formula	symmetry	case	functional	result	lab value
CrMo2	I4/mmm	-	WC	N(E) within ~0.2 eV of EF 0.718 states/eV per atom; average band velocity magnitude at EF 5.657 10⁵ m/s	-
(11-20) CsAsF6 surface	R-3	7.4 Å film	GGA-PBE	calculated electronic band gap 5.8 eV	-
(010) FeB-type PtY surface	-	9.0 Å film	GGA-PBEsol	work function Φ 3.6 eV	-
CoSb3	Im-3	-	BLYP	calculated HOMO-LUMO gap 0.052 eV	-
Mo2AsP	Pmc21	(010) surface, 19.2 Å film	DFT-LDA	work function Φ 3.8 eV	-
15R-ZnS	-	-	DFT-LDA	calculated electronic band gap 2.0 eV	ZnS (zinc-blende, F-43m): band gap 3.67 eV (298 K, direct, optical absorption)
SnSi7C8	F-43m	-	DFT-LDA	lattice parameter a 8.831 Å	-
AlGaN2	-	film with its surfaces parallel to the (11-20) planes, about 8 Å thick, with B for the outermost Ga	GGA-PBE	IP 5.3 eV	-